Simulation summary

Crystal, System, Theory, Remark, Result
a-Si3N4 slab terminated by NH2 (4.3 nm⁻²) and NH (4.3 nm⁻²), "reaction [C5H7O2]* + RuCp2 → C5H5* + [C5H7O2]Ru(C5H5) (RuCp2 = bis(cyclopentadienyl)ruthenium) at a full inhibitor layer of acetylacetone (enol) (bound by Hacac + NH2* → C5H7O2* + NH3; 3.4 per nm²), supercell area 1.16 nm², p_gas = 10 Pa", transition-state theory on rev-vdW-DF2//r²SCAN+rVV10, "not checked against measurements; from a constrained structure, not a true saddle; its edge-sharing tetrahedra may be unusually reactive; one patch of a glass that a learned potential made; the slab has a lower form; with estimated vibrations", log10 of the rate constant of the reaction from the adsorbed state in s⁻¹ (250 °C) -54.1
amorphous SiO2 surface with an OH density of 4.1 nm⁻², "reaction Ru(PhEt)(Et-chd) → Ru(PhEt)* + Et-chd (Ru(PhEt)(Et-chd) = (1-ethyl-1,4-cyclohexadiene)(ethylbenzene)ruthenium) at a full inhibitor layer of bis(dimethylamino)dimethylsilane (bound by SiMe2(NMe2)2 + H* → SiC4H12N* + C2H7N; 2.1 per nm²), less one molecule per cell,, supercell area 1.45 nm², p_gas = 10 Pa", transition-state theory on optB88-vdW//r²SCAN+rVV10, "not checked against measurements; from a constrained structure, not a true saddle; one patch of a glass that a learned potential made; the constraint may raise the top; the products lie above the transition state; the reference layer relaxed to a lower form; the slab has a lower form; with estimated vibrations", log10 of the rate constant of the reaction from the adsorbed state in s⁻¹ (250 °C) -16.2
amorphous Al2O3 surface with an OH density of 7.2 nm⁻², "reaction MoOF4 → MoOF3* + F* at a full inhibitor layer of acetic acid (bound by AcOH + OH* → C2H3O2* + H2O; 5.4 per nm²), less one molecule per cell,, supercell area 1.11 nm², p_gas = 10 Pa", transition-state theory on rev-vdW-DF2//r²SCAN+rVV10, not checked against measurements; one patch of a glass that a learned potential made; the reference layer relaxed to a lower form; the slab has a lower form; with estimated vibrations, log10 of the rate constant of the reaction from the adsorbed state in s⁻¹ (400 °C) 1.3
amorphous HfO2 surface with an OH density of 6.7 nm⁻², "reaction O-H* + HfCp2Cl2 → O-Hf(C5H5)Cl2* + CpH (HfCp2Cl2 = dichlorobis(cyclopentadienyl)hafnium), supercell area 1.19 nm², p_gas = 10 Pa", transition-state theory on ωB97M-V//r²SCAN+rVV10, r2SCAN+rVV10 missed its lab check on sticking probabilities; one patch of a glass that a learned potential made; with estimated vibrations, log10 of the rate constant of the reaction from the adsorbed state in s⁻¹ (250 °C) 3.3
bare Ru(0001) slab, "reaction HfCp(NMe2)3 → Hf(C5H5)(NMe2)2* + NMe2* (HfCp(NMe2)3 = (cyclopentadienyl)tris(dimethylamido)hafnium) at a full inhibitor layer of 1,3-dimethylimidazol-2-ylidene (bound by IMe → C5H7N2* + ½ H2; 3.8 per nm²), less one molecule per cell,, supercell area 1.57 nm², p_gas = 10 Pa", transition-state theory on rev-vdW-DF2//r²SCAN+rVV10, not checked against measurements; with estimated vibrations, log10 of the rate constant of the reaction from the adsorbed state in s⁻¹ (250 °C) -18.8